First-principles data

We ran r²SCAN on K2NiF4-type Ba₂O₄Ru and found that its shear modulus μ is 58 GPa and its elastic modulus (E) is 149 GPa.

When Cu₂KS₃ (Cmcm, #63) is calculated with r²SCAN, the shear modulus μ is 12 GPa and the elastic modulus (E) is 33 GPa.

When CsO₈ScSe₂ (P3̄, #147) is calculated with r2SCAN+rVV10, the mean atomic volume is 17 Å3/atom.

When B₃Ir₂ (P6₃/mmc, #194) is calculated with r²SCAN, the shear modulus μ is 112 GPa and the elastic modulus (E) is 298 GPa.

When the (10-2) surface of InSb3Se6 (P21/m) is calculated with r2SCAN+rVV10, the specific surface energy is 0.3 J/m2.

We ran r²SCAN on a (022̄1) slab of Bi₂MgO₆Ti (R3, #146) (remark: perhaps lowered by a distortion) and found that its specific surface energy is 0.9 J/m2.

We ran HSE on Au₃PTe₄ (Pmn2₁, #31) (remark: without spin-orbit coupling) and found that its calculated bandgap energy is 0.0 eV.

When CrGa₄ (Pnnm, #58) (double counting: following, bands: pbesol, kelvin: 600) is calculated with PBEsol+DMFT at 600 K, the percentage of magnetic-ion-derived states at the poorer edge of the DMFT gap E_g, reported as 0 if E_g is zero or set by a wide band is 0.00 %.